We ran GLLB-SC on the lithium strontium bismuth antimonide Li4Sr4Bi3Sb (space group I4mm) (-0.75% uniaxial deformation along [100]) and found that its computed smallest direct gap is 1.681 eV.